Simulation summary

Within r2SCAN-D4//ωB97X-D3(BJ), the MoHF3⁺ + H + 2e⁻ channel in electron ionization of gaseous MoH2F3 (remark: not checked against measurements) is found to have a reaction threshold energy from thermochemistry at 0 K of 11.13 eV.